We ran HSE06 hybrid DFT on ordered Mg0.6Zn0.1Hg0.3S0.2Te0.8 (Cm) (remark: doubtful: it includes the strain energy of another functional's geometry) and found that its mixing energy relative to Mg3Zn2STe4 and Mg3Hg2STe4 in the R3m structure is 1.184 meV/atom.